When the band of the bend of OH bonded to two Al (the 2nd highest in wavenumber of 3 such; 3 modes per cell) at the reacting site after the step Ru(chd)(CO)3 → Ru(chd)(CO)2* + CO (chd = 1,3-cyclohexadiene) on hydroxylated α-Al2O3(0001) slab bearing 15.3 bridging OH per square nanometer of surface (1.4 nm² surface cell) is calculated with r2SCAN+rVV10 (remark: the product may have lower forms; less sure, as it couples to atoms that were held), the share of the named motion in the band is 77 %.
When gaseous P(SH) (name: (sulfanyl)phosphorus) is calculated with binary-encounter-Bethe (BEB) theory on G0W0 levels//ωB97X-D3(BJ) (remark: not checked against measurements; a ground state's spin is unsure), the total electron-impact ionization cross section at 70 eV is 8.17 Å², the total electron-impact ionization cross section at 100 eV is 7.51 Å², the total electron-impact ionization cross section at 200 eV is 5.49 Å², the total electron-impact ionization cross section at 500 eV is 3.02 Å² and the total electron-impact ionization cross section at 1000 eV is 1.78 Å².